Hf3Rh2In3 (space group P-62m), Ir substituting for Rh, 1 in 6 by vdW-DF-cx -> density of states within about 0.4 eV of the Fermi level 0.471 states/eV per atom
Hf3Zr2TiN6 (space group P-3m1, no. 164) by HSEsol -> density of states within about 0.4 eV of the Fermi level 0.270 states/eV per atom
RbCaF3 (space group P4/mbm), Cs substituting for Rb, 1 in 6 by HISS+SOC -> computed widest gap near the Fermi level 9.921 eV, computed gap between filled and empty levels 9.921 eV [experimental value: undoped RbCaF3 (perovskite, Pm-3m): band gap = 10.8 eV (impurity luminescence excitation spectrum)]
HfCoGe (space group Pnma, no. 62) by MACE-MPA-0 (machine-learned potential) -> volume 15.3 Å³ per atom